DFT results

r2SCAN predicts that the (101̄1) face of 1T-lithium vanadium disulfide (outermost layer S, subsurface V) has an E_vac − E_F of 5.64 eV.
r²SCAN+rVV10 with HSE06 band edges predicts that a vacant O site in antiperovskite GeOSr₃ [Pnma] (remark: further charges may be stable) has a ZPL for capture of a valence-band hole (initial charge state 0) of 0.41 eV, a relaxation energy for hole capture in charge state 0 of 0.22 eV, an average phonon energy for hole capture in charge state 0 of 23 meV, a lower-bound estimate of the Huang–Rhys parameter S for hole trapping in charge state 0 of 9.4 and a classical barrier ΔE_b for non-radiative hole capture in the 0 charge state of 0.04 eV.
PBE0 predicts that a vacant Al site adjacent to a Mg atom occupying an Al lattice site in rhombohedral lanthanum aluminate [R3̄c] (remark: the host may rearrange around Mg_Al–v_Al(0); the host may rearrange around v_Al(+1)) has a binding energy E_b (energy released on pairing) for Mg_Al⁻¹ + Va_Al⁺¹ -> (Mg_Al-Va_Al)⁰ of 1.15 eV.
r2SCAN gives the (14-50) surface of Sc3GaO6 [R-3] (ending in O over Sc3O5, from the bulk band edges) an electron affinity of 1.37 eV.
r2SCAN gives the (10-10) surface of Ba2H3I [P-3m1] (ending in half a plane of HI over BaH) a surface energy γ of 0.45 J/m2.
r2SCAN gives a chemically disordered alloy of CaSn₀.₇₅Zr₀.₂₅O₃ [Pnma] a ΔH_f of -2.78 eV per atom.
r²SCAN+rVV10 with HSE06 band edges predicts that a N atom occupying a S lattice site in orthorhombic ordered Sb₂Se₁.₅S₁.₅ [Pmc2₁] (site 2b at 0.5 0.45 0.27, in the growth that favours it most) has a formation energy at the VBM for charge state +3 of 1.92 eV, a formation energy at the VBM for charge state +1 of 2.76 eV and a formation energy at the VBM for charge state -1 of 3.05 eV.
r²SCAN+U gives the (110) surface of alpha-FeSO4 [Cmcm] (ending in half a plane of Fe over O) a surface energy γ of 0.74 J/m2.
r2SCAN gives the (010) face of monoclinic AgAu₄Mg [C2/m] (outermost layer 2 Au, subsurface MgAg) an outward relaxation of surface Au atoms relative to the slab center of -0.09 Å.
r2SCAN gives the (111) face of orthorhombic GeHg₂O₄ [Fddd] (outermost layer Hg, subsurface O) a calculated forbidden gap width at the crystal surface of 1.43 eV.
r2SCAN gives the (010) face of monoclinic B₂LaLiO₆Rb₂ [P2₁/c] (outermost layer 2 O, subsurface B, from the bulk band edges) an electron affinity of 0.80 eV.
r²SCAN with HSE06 band edges gives interstitial H in CsBiF6 [R-3] an unpaired electron number in the q = +1 state of 0.00 and an unpaired electron number in the q = 0 state of 1.